{"compound": "aqueous [Ni(C4H4O6)(H2O)5]", "system": "octahedral, triplet, ligand bound by 1 carboxyl O, protonated at alcohol O ×2; ligand, in any protonation state: L-tartrate", "method": "B3LYP-D4/C-PCM with 12 explicit outer waters", "average bond distance between Ni and the carboxyl O of the ligand [Å]": 2.070, "average Ni–OH₂ bond length [Å]": 2.097, "number of H-bonds donated to outer-shell waters": 7, "number of solute–outer water hydrogen bonds with the solute as acceptor": 5}
{"compound": "aqueous-phase [Ni(C₄H₅NO₄)(H₂O)₃]", "system": "octahedral, triplet, ligand bound by 1 amine N and 2 carboxyl O; ligand, in any protonation state: L-aspartate", "method": "B3LYP-D4/C-PCM with 12 explicit outer waters", "average bond distance between Ni and the carboxyl O of the ligand [Å]": 2.075, "mean coordination bond length ⟨Ni–N(amine)⟩ [Å]": 2.083, "average Ni–OH₂ bond length [Å]": 2.110, "number of H-bonds donated to outer-shell waters": 6, "number of solute–outer water hydrogen bonds with the solute as acceptor": 6}